Calculated properties

crystal  functional  remark  theoretical energy gap excluding band tails [eV]
amorphous Ge24S76  DFT-HSE06  a learned potential made the glass  3.22
S45Ge40Si15 glass  DFT-HSE06  a learned potential made the glass  2.08
S72Sb14Si14 glass  r2SCAN+D3  a learned potential made the glass  2.10
Te85Ge15 glass  DFT-HSE06  a learned potential made the glass  1.22
As40Ga10S50 glass  DFT-HSE06  a learned potential made the glass  2.27
As40Se32.5Te17.5Ga10 glass  DFT-HSE06  a learned potential made the glass  1.72
S40Ge25Si20Ga15 glass  DFT-HSE06  a learned potential made the glass  2.15
S74Ge26 glass  DFT-HSE06  a learned potential made the glass  3.15